Calculated properties

According to transition-state theory on r2SCAN+rVV10, a single Cu adatom at a close-packed step on Cu(100) with Zn in every other edge site (remark: this method missed its lab check on barriers; the added element's arrangement is assumed) has a terrace hopping rate per path at 25 °C of 100 s⁻¹, a terrace hopping rate per path at 100 °C of 13000 s⁻¹, a terrace hopping rate per path at 250 °C of 3.5e+06 s⁻¹ and a terrace hopping rate per path at 400 °C of 7.7e+07 s⁻¹.